Simulation summary

r2SCAN run on Zn₄Sn₃TaN₈ (Cm, #8) finished: density = 6.99 g/cm³, energy above competing phases = 82 meV/atom, cohesive energy = 4.09 eV/atom, states at Fermi level = 0.15 per eV per atom
r2SCAN run on MnCoSi₄ (Cmce, #64) finished: density = 5.06 g/cm³, energy above competing phases = 21 meV/atom
r2SCAN+rVV10 run on CsInO₂ (P4₁2₁2, #92) finished: density = 5.53 g/cm³, cohesive energy = 4.00 eV/atom
r2SCAN run on Ag₂CdSnO₄ (C2/m, #12) finished: density = 7.08 g/cm³, energy above competing phases = -6 meV/atom, cohesive energy = 3.77 eV/atom
r2SCAN run on MoB2 (P63/mmc) finished: density = 6.84 g/cm³, cohesive energy = 6.35 eV/atom, states at Fermi level = 0.168 per eV per atom [observed: MoB2 (AlB2 type, P6/mmm): density = 7780 kg/m³; MoB2 (phase not stated): cohesive energy = 446.1 kcal/mol (derived from the formation enthalpy)]
r2SCAN run on α-iron(III) oxide finished: density = 5.32 g/cm³, energy above competing phases = -80 meV/atom, cohesive energy = 5.26 eV/atom [observed: density = 5.24 g/cm³ (α, mineral), cohesive energy = 2404.3 kJ/mol (298.15 K, atomisation enthalpy at 298 K)]
r2SCAN run on Li2Ca6Sc4O11 (R-3m) finished: density = 3.36 g/cm³, energy above competing phases = 113 meV/atom, cohesive energy = 5.72 eV/atom, states at Fermi level = 0.26 per eV per atom
r2SCAN+U run on beta-NaFeO2-type lithium iron(III) oxide finished: density = 3.57 g/cm³, energy above competing phases = 12 meV/atom [observed: LiFeO2 (cubic, Fm-3m): density = 4.368 g/cm³ (single crystal)]
r2SCAN+rVV10 run on ZnGa₄ (R3̄m, #166) finished: density = 6.79 g/cm³, cohesive energy = 2.64 eV/atom, states at Fermi level = 0.326 per eV per atom
r2SCAN run on Fe₃Ru₃Al₄Si₆ (P4̄n2, #118) finished: density = 6.06 g/cm³, energy above competing phases = 60 meV/atom, cohesive energy = 5.17 eV/atom
r2SCAN run on K9Na3HgBe5F24 (R3) finished: density = 3.07 g/cm³, energy above competing phases = 36 meV/atom, cohesive energy = 4.35 eV/atom
r2SCAN run on Ti2Nb2CN3 (R-3m) finished: density = 6.77 g/cm³, energy above competing phases = 57 meV/atom, cohesive energy = 6.94 eV/atom, states at Fermi level = 0.39 per eV per atom